First-principles data

Bi2SrO4 in I4_1 / r2SCAN / u_rms,∥c(Sr, 298 K) 0.109 Å / square root of the mean-square displacement (MSD) of Sr along an axis normal to c at 298 K 0.117 Å / u_rms,∥c(Bi, 298 K) 0.111 Å / square root of the mean-square displacement (MSD) of Bi along an axis normal to c at 298 K 0.101 Å / u_rms,∥c(O, 298 K) 0.144 Å / square root of the mean-square displacement (MSD) of O along an axis normal to c at 298 K 0.128 Å
yttrium titanium oxysulfide (Y2Ti2O5S2) in I4/mmm / r2SCAN / u_rms,∥c(S, 298 K) 0.079 Å / square root of the mean-square displacement (MSD) of S along an axis normal to c at 298 K 0.071 Å
InFe2BiO6 in R3 / r2SCAN+U / u_rms,∥c(Bi, 298 K) 0.075 Å / square root of the mean-square displacement (MSD) of Bi along an axis normal to c at 298 K 0.078 Å / u_rms,∥c(Fe, 298 K) 0.071 Å / square root of the mean-square displacement (MSD) of Fe along an axis normal to c at 298 K 0.068 Å / u_rms,∥c(In, 298 K) 0.072 Å / square root of the mean-square displacement (MSD) of In along an axis normal to c at 298 K 0.066 Å
GaCdSbS in R3m / r2SCAN+rVV10 / u_rms,∥c(S, 298 K) 0.108 Å / square root of the mean-square displacement (MSD) of S along an axis normal to c at 298 K 0.114 Å
BaSrV4N8 in P-31m / r2SCAN / u_rms,∥c(Ba, 298 K) 0.083 Å / square root of the mean-square displacement (MSD) of Ba along an axis normal to c at 298 K 0.090 Å / u_rms,∥c(Sr, 298 K) 0.078 Å / square root of the mean-square displacement (MSD) of Sr along an axis normal to c at 298 K 0.098 Å / u_rms,∥c(V, 298 K) 0.068 Å / square root of the mean-square displacement (MSD) of V along an axis normal to c at 298 K 0.064 Å
NiLaIO6 in P312 / r2SCAN / u_rms,∥c(O, 298 K) 0.094 Å / square root of the mean-square displacement (MSD) of O along an axis normal to c at 298 K 0.090 Å
Al2S3 in Cc / r2SCAN / u_rms(Al) along a at 298 K 0.097 Å / root-mean-square displacement of aluminum atoms along b at 298 K 0.097 Å / u_rms,∥c(Al, 298 K) 0.092 Å / root-mean-square displacement of sulfur atoms along b at 298 K 0.103 Å / u_rms,∥c(S, 298 K) 0.106 Å
AgBiCu2F8 in I422 / r2SCAN / u_rms,∥c(F, 298 K) 0.156 Å / square root of the mean-square displacement (MSD) of F along an axis normal to c at 298 K 0.140 Å